First-principles data

Hf2Cu2Ga [P4/mbm] by HISS => density of states N(E) averaged over approximately E_F ± 0.2 eV 0.375 states/eV per atom
Al3Ca4Si [Pmm2, orthorhombic], neutral Al-on-Si antisite (AlSi), 32-atom simulation cell by HISS => density of states N(E) averaged over approximately E_F ± 0.4 eV 0.443 states/eV per atom